crystal; space group; observed; method; result
Zr4InSe8; No. 166; -; r²SCAN+rVV10; "average QTAIM atomic volume of In 24.6 Å^3; average QTAIM atomic volume of Zr 13.6 Å^3; average QTAIM atomic volume of Se 34.2 Å^3"
WFe3; Fm-3m; -; r2SCAN; "DOS at the Fermi level (SOC included) 0.66 per eV per atom; E_coh with spin-orbit coupling 5.23 eV per atom"
Fe2GeSi; P4/mmm; FeSi0.5Ge0.5 (alloy, cubic FeSi type, P213): saturation moment per atom 0.1 μB (polycrystal, 5 K, spontaneous moment, SQUID magnetometry); r2SCAN; magnetic moment per atom 0.00 μ_B/atom
Sc2PtAl8; P4/mmm; -; r2SCAN; "DOS at the Fermi level (SOC included) 0.29 per eV per atom; E_coh with spin-orbit coupling 4.41 eV per atom"
ZnBiF5; No. 15; -; r²SCAN+SOC; "magnitude of the valence-band spin splitting 0.00 meV; valence-band spin-splitting strength αv 0.00 eV Å; conduction-electron spin splitting 0.00 meV; spin-splitting coefficient αCB 0.00 eV Å"
Cr2Se2BrCl; Pmm2; -; r²SCAN+rVV10; "in-plane hole mass 0.27 m_e; density of states effective mass of holes 0.83 m_e; effective density of states in the valence band at 300 K 1.9e+19 cm^-3; energy separation to the next valence band of the same spin 0.15 eV; E_VBM − E_VBM(opposite spin) 0.04 eV"
Rb2TaOCl5; I4mm; -; r²SCAN+rVV10; electron effective mass 1.60 m_e
Mg2ZnIn; Pmmm; -; r2SCAN; "unscreened Drude plasma frequency ħω_p 9.19 eV; smallest principal value of unscreened ħω_p 8.95 eV; lowest plasmon energy ħω_pl 11.60 eV; negative of the ratio of the real to the imaginary part of the permittivity at 633 nm 0.75; solar absorptance of an opaque sample 15 %; T_vis of a 10 nm film 13 %"
Mn5VP6O24; No. 1; -; r²SCAN+U shifted to the HSE06 gap; "calculated onset energy in excess of the band gap Eg 0.22 eV; absorption threshold for vertical transitions at α = 10 μm⁻¹ 2.45 eV; coefficient of direct absorption for 589 nm light 0.00 per μm; theoretical maximum power conversion efficiency of a 0.5 μm thick solar cell from direct absorption 15.1 %"
Sn2Cu2Y; No. 129; -; r2SCAN; "Drude plasma energy ħΩ_p 4.72 eV; Fermi-surface rms average of vF 7.13 ×10⁵ m/s; resistivity–mean free path product (ρλ) 16.5 ×10⁻¹⁶ Ω m²; ωp,min 4.08 eV; max. plasma freq. 5.01 eV; electrical resistivity times electron mean free path (ρ·λ) for transport along the best axis 15.0 ×10⁻¹⁶ Ω m²"
NbSrRb5P4; No. 9; -; r²SCAN+rVV10 shifted to the HSE06 gap; "calculated onset energy in excess of the band gap Eg 0.26 eV; absorption threshold for vertical transitions at α = 10 μm⁻¹ 2.41 eV; coefficient of direct absorption for 589 nm light 3.3 per μm; theoretical maximum power conversion efficiency of a 0.5 μm thick solar cell from direct absorption 22.0 %"
CuRh2B; No. 63; -; r2SCAN; "G 82.2 GPa; Young's modulus of elasticity 220 GPa; Poisson's coefficient ν 0.34; density 10.1 g cm⁻³; incompressibility K 225 GPa; universal anisotropy index A^U 0.77"
Tl2PuBr6; P-31m; -; r²SCAN+rVV10; energy separation to the next valence band of the same spin 0.25 eV
RhY2B6; No. 55; -; r2SCAN; "average net Bader charge per Y atom 1.73 e; average net Bader charge per Rh atom -0.21 e; average net Bader charge per B atom -0.54 e"
C12H8CuN5S2; P-1; -; r²SCAN+rVV10; "linear pressure coefficient of Eg -45.5 meV/GPa; calculated bandgap volume deformation potential αV 0.54 eV; calculated volume deformation potential of the minimum direct band gap 0.54 eV; incompressibility K 11.9 GPa"
InSc7S5; No. 63; -; r2SCAN; "scandium 3d density of states at the Fermi energy per eV per scandium atom 0.97; indium 5s density of states at the Fermi energy per eV per indium atom 0.017; indium 5p density of states at the Fermi energy per eV per indium atom 0.21; sulfur 3p density of states at the Fermi energy per eV per sulfur atom 0.058"